Simulation summary

formula & symmetry & system & functional & theoretical max. energy gap near E_F [eV] & theoretical energy separation between the highest filled and lowest empty states [eV] & total spin moment m_s of the cell [Bohr magnetons] & maximum spin magnetic moment on a single atom [Bohr magnetons] \\
\hline
ordered MgIn0.5Al1.5O4 & #12 & neutral Al monovacancy (V_{Al}) (4-fold site), supercell size: 28 atoms & HSE06 hybrid DFT & 1.798 & 1.081 & 3 & 0.679 \\